DFT results

bare NiAl(110) surface, Pt atom (in a molecule with no bond to the surface; bonded to 8 C) of intact adsorbed Pt(MeCp)Me3, θ = 1.08 nm⁻² / r²SCAN ΔSCF on r²SCAN+rVV10 geometries (remark: its lab check passed, but had no case like this; its calibration, in a metal, may not carry over; a charge-transfer final state, so the main line may lie higher; less sure for a transition metal in a compound) / Pt 4f7/2 core-level binding energy (CLBE, Fermi-level reference, aligned to one measured peak): 73.52 eV
bare W(110), Pt atom (bonded to 4 C, and to 4 W of the surface) of intact adsorbed Pt(MeCp)Me3, coverage 0.88 per nm² / r²SCAN ΔSCF on r²SCAN+rVV10 geometries (remark: its lab check passed, but had no case like this; partly dissociated, with a bond stretched by over 18%; its calibration, in a metal, may not carry over; at best metastable, as a reacted form is lower; less sure for a transition metal in a compound) / Pt 4f7/2 core-level binding energy (CLBE, Fermi-level reference, aligned to one measured peak): 73.08 eV